According to r2SCAN, MnSc2Mo2O12 (Pbcn) has a shear modulus of 24 GPa and a Young's modulus of 55 GPa.
At the PBEsol level, YPt₃Be₂ (P6/mmm) shows a shear modulus of 105 GPa and a Young's modulus of 264 GPa.
According to r2SCAN, La₁₀Ir₂₃ (P-3m1) has a shear modulus of 61 GPa and a Young's modulus of 165 GPa.
According to r2SCAN+U, La₈Mo₈O₃₅ (P-1) has a shear modulus of 39 GPa and a Young's modulus of 101 GPa.
At the r2SCAN+rVV10 level, Sr₂SF₂ (I4/mmm) shows a shear modulus of 26 GPa and a Young's modulus of 68 GPa.
At the r2SCAN level, LiBiMg₇Sn₃O₁₆ (P2) shows a shear modulus of 67 GPa and a Young's modulus of 173 GPa.
At the r2SCAN+rVV10 level, CsAlTiO₄ (Pna2₁) shows a shear modulus of 21 GPa and a Young's modulus of 53 GPa.
At the r2SCAN+U level, CuV2O6 (P-1) shows a shear modulus of 42 GPa and a Young's modulus of 104 GPa.
According to r2SCAN, Ta7Nb12N20 (P-6m2) has a shear modulus of 227 GPa and a Young's modulus of 556 GPa.
At the PBEsol level, Hf₃HgB₄Bi (P3m1) shows a shear modulus of 67 GPa and a Young's modulus of 172 GPa.
According to r2SCAN+rVV10, chalcopyrite MgSnAs₂ has a shear modulus of 25 GPa and a Young's modulus of 64 GPa.
At the r2SCAN level, Y(AsF₆)(BF₄)₂ (P2₁/m) shows a shear modulus of 23 GPa and a Young's modulus of 59 GPa.